Formula; Space group; System; Theory; Remark; Pairwise interaction energy ΔE_int (positive = repulsive) [eV]
Cd₄Zn₄SeO₇; No. 160; dopants far apart; MACE-MPA-0 (machine-learned potential); -; -0.928
Ca₇Mg₂SN₅; No. 1; pair in the close arrangement; r²SCAN+D3(BJ); doubtful: the reference from which the result counts may be unsound; 0.841
Na₂Pb₂₅Se₂₇; No. 160; dopants far apart; r2SCAN; doubtful; 0.481
Zr₉Si₁₅Ge₂C₂₂; No. 8; dopants far apart; PBEsol; doubtful: the cells may differ in a second way, such as a distortion that only some of them made, so their differences needn't come from the stated change; -1.976
Mg₁₉Sn₂In₃; No. 1; dopants far apart; HSE06; doubtful: it includes the strain energy of another functional's geometry; -0.126
Al7GeC4O4; Cm; close pair; r2SCAN; doubtful; -0.831
Rb₅RaK₄Cu₂Sb₄; No. 8; dopants far apart; HSE06; doubtful: it includes the strain energy of another functional's geometry; 0.250
ordered In₁.₅Ga₁₀.₅Te₅BrS₆; No. 143; dopants far apart; rVV10; -; 0.181